Calculated properties

SnCSi6 (space group R3m), (11-20) surface, 3.7 Å film | r2SCAN+rVV10 (remark: doubtful: it includes the strain energy of another functional's geometry) | surface energy γ: 1.08 J/m²
La12AlGaAs2 (space group I4/mmm) | PET-OMat-S (machine-learned potential) | bulk modulus: 42 GPa
LiGaS2 (space group Pmn21), neutral S vacancy (next to 3 Ga and 1 Li), 32-atom cell, from the pure elements | PBEsol | E_form: 2.90 eV
Sn2SSe3 (space group Pm), sheet, 1 layer | PBE+D3(BJ) | energy of cleavage: 0.35 J/m²